Q: What does DFT (PBEsol) give for the band of the O-H stretch of OH bonded to Hf (one mode per cell) at the reacting site before the step O-H* + Si2Cl6 → O-Si(SiCl3)Cl2* + HCl (SiCl3 = trichlorosilyl) on HfO2(-111) (monoclinic, hydroxylated, terminal OH 2.3/nm², bridging OH 2.3/nm²) (1.3 nm² cell)?
A: The ⟨d⟩ of the stretching bonds is 0.972 Å.

Task: estimate the DFT (r2SCAN) result for an O vacancy holding one H (charge -1; with two electrons trapped on metals) in amorphous oxide of In and Zn in the atomic ratio 1:5 (remark: not checked against measurements; a learned potential made the glass; with the core hole its sign may differ; most sites may ionize in a larger cell; some sites include a lasting rearrangement of the glass; most sites are probably less stable than at charge +1).
Answer: 1σ spread over 19 sites of the initial-state O 1s core-level shift, site-averaged over O atoms within 4 Å of the defect, relative to those atoms without the defect 0.07 eV